Calculated properties

Within r²SCAN, As-site Sn in Na3AsSe3 in #161 (1-in-4 replacement) is found to have a cell length a of 12.01 angstrom, a unit cell dimension c of 8.487 angstrom, a mean distance between the dopant and its 3 nearest neighbours of 2.578 angstrom and a per-atom volume change ΔV/V_0 of 0.863 %.
La-site Ba (next to 4 Pd and 8 Si) in PdLa2Si3 in #69 (1-in-8 replacement) was studied in r²SCAN, where its cell length a equals 8.349 angstrom, its b lattice parameter equals 8.919 angstrom, its unit cell dimension c equals 14.46 angstrom, its mean distance between the dopant and its 12 nearest neighbours equals 3.342 angstrom and its per-atom volume change ΔV/V_0 equals 1.643 %.
SnSrK2Br6 in #146 was studied in r²SCAN, where its cell length a equals 8.034 angstrom and its unit cell dimension c equals 20.38 angstrom.
Within r²SCAN+D3(BJ), NbMoS4 in Pmmn is found to have a cell length a of 3.260 angstrom, a b lattice parameter of 12.13 angstrom, a unit cell dimension c of 5.650 angstrom, a density of 4.713 g/cm3, a nearest-neighbor distance averaged over all atoms of 2.418 angstrom and a mean layer spacing of 6.067 angstrom.
Within r²SCAN, Sn-site Ti in L12 SnPt3 (1-in-8 replacement) is found to have a cell length a of 4.013 angstrom, a mean distance between the dopant and its 12 nearest neighbours of 2.775 angstrom and a per-atom volume change ΔV/V_0 of -0.914 %.
As-site Ge in B4P2AsSb in #8 (1-in-4 replacement) was studied in r²SCAN, where its cell length a equals 11.20 angstrom, its b lattice parameter equals 3.351 angstrom, its unit cell dimension c equals 5.884 angstrom, its mean distance between the dopant and its 4 nearest neighbours equals 2.102 angstrom and its per-atom volume change ΔV/V_0 equals -0.121 %.
Within r²SCAN, vanadium-site Co in thortveitite-type zinc pyrovanadate (doped with 16.7% cobalt) is found to have a cell length a of 6.601 angstrom, a b lattice parameter of 8.411 angstrom, a unit cell dimension c of 5.010 angstrom, a mean distance between the dopant and its 4 nearest neighbours of 1.739 angstrom and a per-atom volume change ΔV/V_0 of 0.390 %.
Within r²SCAN, Hg substituting for Cd (site 3 of 8) in Cd4SSe3 in P3m1 (1 in 24) is found to have a cell length a of 4.296 angstrom, a unit cell dimension c of 28.02 angstrom, a mean distance between the dopant and its 4 nearest neighbours of 2.668 angstrom and a per-atom volume change ΔV/V_0 of 0.121 %.
PtWNb14 in #65 was studied in r²SCAN, where its cell length a equals 6.540 angstrom, its b lattice parameter equals 9.395 angstrom and its unit cell dimension c equals 9.164 angstrom.
Within r²SCAN, ordered Cd0.625Hg0.375S0.5Se0.5 in #160 is found to have a cell length a of 4.257 angstrom and a unit cell dimension c of 83.55 angstrom.
Within HSE, O-site F (site 1 of 3) in double perovskite TaAlCa2O6 (1-in-24 replacement) is found to have a cell length a of 5.398 angstrom, a b lattice parameter of 5.433 angstrom, a unit cell dimension c of 9.304 angstrom, a mean distance between the dopant and its 2 nearest neighbours of 2.083 angstrom and a per-atom volume change ΔV/V_0 of 0.633 %.
A thin (100)-oriented layer of ZnCo2Sc2 (thickness ≈ 10 Å, indices referred to the ordered cell) was studied in GGA-PBEsol, where its cell length a equals 5.166 angstrom, its b lattice parameter equals 7.424 angstrom, its nearest-neighbor distance averaged over all atoms equals 2.409 angstrom and its vertical distance between the top and bottom atoms equals 7.866 angstrom.
WTa6Ti in #200 was studied in r²SCAN, where its cell length a equals 5.232 angstrom.
WAl5 in P6322 was studied in r²SCAN, where its cell length a equals 4.867 angstrom and its unit cell dimension c equals 8.836 angstrom.
Al2GaZr in #123 was studied in r²SCAN, where its cell length a equals 4.069 angstrom and its unit cell dimension c equals 4.090 angstrom.
Within r²SCAN, Al5NAs4 in #8 is found to have a cell length a of 12.69 angstrom, a b lattice parameter of 3.840 angstrom and a unit cell dimension c of 9.388 angstrom.